## 4H-carborundum in P6_3mc, hexagonal, defect pair of Mg on the Si site and Ti on the Si site, 4H polytype, charge 0, spin 1, on the quasi-cubic site of Si and the quasi-cubic site of Si, about C1 symmetry, nucleus: Si with 4 C at 1.86 to 1.88 Å, 1.86 Å from the atom with the most spin
hybrid DFT (HSE06) results
remark: the ground state is unsure; the isotropic part lacks core polarization
eigenvalue of A(²⁹Si) closest to zero: 12.9 MHz
²⁹Si principal hyperfine coupling constant (intermediate in magnitude): 13.6 MHz
²⁹Si HF tensor principal value Aii (largest in magnitude): 14.1 MHz

## elemental silicon, defect pair of substitutional Au and Mn in an interstitial position, charge +1, spin 3/2, about C3v symmetry, nucleus: Si with 4 Si at 2.35 to 2.37 Å, 6.08 Å from the atom with the most spin, mean of 6 alike
hybrid DFT (HSE06) results
remark: may be spin-contaminated; sensitive to the k-mesh; the isotropic part lacks core polarization
eigenvalue of A(²⁹Si) closest to zero: 3.41 MHz
²⁹Si principal hyperfine coupling constant (intermediate in magnitude): 3.64 MHz
²⁹Si HF tensor principal value Aii (largest in magnitude): 7.32 MHz

## β-Si3N4 in P63/m, C on Si's site next to Ti on Si's site, charge -3, spin 1/2, about C1 symmetry, nucleus: Si with 4 N at 1.70 to 1.76 Å, 2.95 Å from the atom with the most spin
hybrid DFT (HSE06) results
remark: the isotropic part lacks core polarization
eigenvalue of A(²⁹Si) closest to zero: -4.33 MHz
²⁹Si principal hyperfine coupling constant (intermediate in magnitude): -4.58 MHz
²⁹Si HF tensor principal value Aii (largest in magnitude): -7.10 MHz

## HfSiO4 in I41/amd, Si on Hf's site next to Y on Hf's site, charge 0, spin 1/2, about Cs symmetry, nucleus: Si with 5 O at 1.72 to 1.83 Å and 1 Si at 2.51 Å, part of the defect, 2.72 Å from the atom with the most spin
hybrid DFT (HSE06) results
remark: a lower, rearranged state exists; the isotropic part lacks core polarization
eigenvalue of A(²⁹Si) closest to zero: 0.68 MHz
²⁹Si principal hyperfine coupling constant (intermediate in magnitude): 0.79 MHz
²⁹Si HF tensor principal value Aii (largest in magnitude): -0.89 MHz